LAK on r2SCAN geometries predicts that a Ga atom (bonded to 4 O; 3.73 Å from the defect) at an O vacancy (charge 0; the missing O was bonded to 2 In and 2 Zn; nearest metals In at 2.1 Å, In at 2.1 Å, Zn at 2.5 Å, Zn at 2.6 Å and Ga at 3.7 Å) in amorphous InGaZnO4 of low density (5.24 g/cm³) (remark: such values missed their lab check; a learned potential made the glass; includes a lasting rearrangement of the glass) has a quadrupole interaction constant C_Q of the ⁷¹Ga nucleus of 6.5 MHz. HSE06 on r2SCAN geometries predicts that a Ga atom (bonded to 5 O at 1.85 to 2.16 Å) in indium gallium oxide (amorphous, 1 In per 2 Ga) (no defects, quench #1) (remark: such values missed their lab check; a learned potential made the glass; the sign means little, as η is near 1) has a quadrupole interaction constant C_Q of the ⁷¹Ga nucleus of -15.3 MHz. LAK on r2SCAN geometries predicts that a Ga atom (bonded to 5 O; 2.85 Å from the defect) at an O vacancy holding one H (charge -1; as H on metal; the missing O was bonded to 3 Ga and 1 Zn; nearest metals Ga at 2.0 Å, Ga at 2.2 Å, Ga at 2.4 Å, Zn at 2.4 Å and Ga at 3.0 Å) in amorphous InGaZnO_x (In/Ga/Zn molar ratio 1/3/2) (remark: such values missed their lab check; a learned potential made the glass; it may ionize in a larger cell; metals trap two of the electrons, and in HSE06 such forms are almost never as stable as charge +1; includes a lasting rearrangement of the glass; the sign means little, as η is near 1) has a quadrupole interaction constant C_Q of the ⁷¹Ga nucleus of 15.3 MHz. LAK on r2SCAN geometries predicts that a Ga atom (bonded to 4 O; 3.00 Å from the defect) at an O vacancy holding two H (charge 0; as two H on metals; the missing O was bonded to 1 In and 2 Ga; nearest metals Ga at 1.8 Å, In at 2.1 Å, Ga at 2.9 Å, Ga at 3.0 Å and Ga at 3.3 Å) in indium gallium oxide (amorphous, 1 In per 1 Ga) (remark: such values missed their lab check; a learned potential made the glass; includes a lasting rearrangement of the glass; the sign means little, as η is near 1) has a quadrupole interaction constant C_Q of the ⁷¹Ga nucleus of 10.2 MHz. HSE06 on r2SCAN geometries gives a Ga atom (with a share of the trapped electrons; neighbours O at 1.89, 1.90 and 1.96 Å; nearest metal In at 2.87 Å; 1.43 Å from the defect) at an O vacancy (charge 0; the missing O was bonded to 1 In, 1 Ga and 1 Zn; nearest metals Ga at 1.4 Å, In at 1.8 Å, Zn at 2.0 Å, In at 3.6 Å and In at 3.8 Å) in amorphous In-Ga-Zn oxide (In:Ga:Zn = 2:1:1) (remark: such values missed their lab check; a learned potential made the glass) a quadrupole interaction constant C_Q of the ⁷¹Ga nucleus of -16.4 MHz and an EFG tensor asymmetry of 0.78. r2SCAN meta-GGA gives a Ga atom (bonded to 4 O; 2.57 Å from the defect) at interstitial H (charge -1; as H on metal; nearest metals Ga at 1.7 Å, Ga at 1.8 Å, Ga at 2.6 Å, Ga at 3.2 Å and Ga at 3.4 Å) in amorphous Ga₂O₃ (a-Ga₂O₃) (remark: such values missed their lab check; a learned potential made the glass; usually not the lowest form at this charge) a quadrupole interaction constant C_Q of the ⁷¹Ga nucleus of -16.2 MHz and an EFG tensor asymmetry of 0.47. LAK on r2SCAN geometries predicts that a Ga atom (bonded to 4 O; 2.49 Å from the defect) at interstitial H (charge -1; as a hydroxyl; nearest metals Zn at 2.5 Å, Ga at 2.5 Å, In at 2.7 Å, Ga at 2.8 Å and Ga at 2.8 Å) in amorphous InGaZnO_x (In/Ga/Zn molar ratio 2/2/1) (remark: such values missed their lab check; a learned potential made the glass; metals trap two of the electrons, and in HSE06 such forms are almost never as stable as charge +1) has a quadrupole interaction constant C_Q of the ⁷¹Ga nucleus of -13.8 MHz. LAK on r2SCAN geometries predicts that a Ga atom (bonded to 4 O; 3.55 Å from the defect) at an O vacancy holding one H (charge -1; as H on metal; the missing O was bonded to 3 In; nearest metals In at 1.5 Å, In at 2.2 Å, Ga at 2.5 Å, In at 2.7 Å and In at 3.5 Å) in amorphous InGaZnO_x (In/Ga/Zn molar ratio 3/1/2) (remark: such values missed their lab check; a learned potential made the glass; it may ionize in a larger cell; metals trap two of the electrons, and in HSE06 such forms are almost never as stable as charge +1; includes a lasting rearrangement of the glass) has a quadrupole interaction constant C_Q of the ⁷¹Ga nucleus of -10.8 MHz. LAK on r2SCAN geometries predicts that a Ga atom (bonded to 5 O; 3.58 Å from the defect) at an O vacancy holding two H (charge +2; as one H on metal and a hydroxyl; the missing O was bonded to 1 Ga and 3 Zn; nearest metals Zn at 1.8 Å, Zn at 1.9 Å, Zn at 2.1 Å, Ga at 2.4 Å and In at 3.4 Å) in amorphous InGaZnO_x (In/Ga/Zn molar ratio 1/2/1) (remark: such values missed their lab check; a learned potential made the glass) has a quadrupole interaction constant C_Q of the ⁷¹Ga nucleus of 11.5 MHz. HSE06 on r2SCAN geometries gives a Ga atom (bonded to 5 O at 1.87 to 2.02 Å) in amorphous In-Ga-Zn oxide (In:Ga:Zn = 1:4:1) (defect-free, quenched sample 2) (remark: such values missed their lab check; a learned potential made the glass) a quadrupole interaction constant C_Q of the ⁷¹Ga nucleus of -17.3 MHz. HSE06 on r2SCAN geometries gives a Ga atom (neighbours O at 1.85, 1.86 and 1.87 Å; H at 1.63 Å; nearest metal In at 3.02 Å; 1.63 Å from the defect) at an O vacancy holding one H (charge +1; as H on metal; the missing O was bonded to 1 In, 1 Ga and 1 Zn; nearest metals Zn at 1.8 Å, Ga at 2.0 Å, In at 2.7 Å, Zn at 3.3 Å and Zn at 3.4 Å) in amorphous InGaZnO_x (In/Ga/Zn molar ratio 5/1/6) (remark: such values missed their lab check; a learned potential made the glass) a quadrupole interaction constant C_Q of the ⁷¹Ga nucleus of -13.9 MHz and an EFG tensor asymmetry of 0.62. r2SCAN meta-GGA predicts that a Ga atom (bonded to 4 O; 2.86 Å from the defect) at interstitial H (charge -1; as a hydroxyl; nearest metals Ga at 2.4 Å, In at 2.4 Å, In at 2.7 Å, Ga at 2.9 Å and In at 2.9 Å) in amorphous InGaZnO_x (In/Ga/Zn molar ratio 5/1/3) (remark: such values missed their lab check; a learned potential made the glass; the structure isn't a minimum in HSE06; metals trap two of the electrons, and in HSE06 such forms are almost never as stable as charge +1; includes a lasting rearrangement of the glass) has a quadrupole interaction constant C_Q of the ⁷¹Ga nucleus of -17.3 MHz and an EFG tensor asymmetry of 0.86. r2SCAN with semicore states gives a Ga atom (bonded to 4 O at 1.82 to 1.88 Å) (the higher in coupling of 2 such) in amorphous In-Ga-Zn oxide (In:Ga:Zn = 2:3:1) (defect-free, quenched sample 1) (remark: such values missed their lab check; a learned potential made the glass; the sign means little, as η is near 1) a quadrupole interaction constant C_Q of the ⁷¹Ga nucleus of 16.3 MHz. LAK on r2SCAN geometries gives a Ga atom (bonded to 5 O; 3.78 Å from the defect) at an O vacancy (charge 0; the missing O was bonded to 3 Ga; nearest metals Ga at 1.6 Å, Ga at 1.6 Å, Ga at 2.3 Å, Ga at 3.3 Å and Ga at 3.7 Å) in amorphous Ga-Zn oxide (Ga:Zn = 5:1) (remark: such values missed their lab check; a learned potential made the glass) a quadrupole interaction constant C_Q of the ⁷¹Ga nucleus of -14.2 MHz. r2SCAN meta-GGA gives a Ga atom (bonded to 4 O; 3.65 Å from the defect) at an O vacancy (charge 0; the missing O was bonded to 2 Ga and 1 Zn; nearest metals Ga at 1.5 Å, Ga at 1.7 Å, Zn at 2.2 Å, Ga at 3.2 Å and Ga at 3.3 Å) in gallium zinc oxide (amorphous, 2 Ga per 1 Zn) (remark: such values missed their lab check; a learned potential made the glass) a quadrupole interaction constant C_Q of the ⁷¹Ga nucleus of 17.1 MHz and an EFG tensor asymmetry of 0.69. HSE06 on r2SCAN geometries predicts that a Ga atom (bonded to 4 O at 1.82 to 1.90 Å) (the lower in coupling of 2 such) in amorphous InGaZnO_x (In/Ga/Zn molar ratio 4/2/3) (no defects, quench #5) (remark: such values missed their lab check; a learned potential made the glass; the sign means little, as η is near 1) has a quadrupole interaction constant C_Q of the ⁷¹Ga nucleus of -16.6 MHz.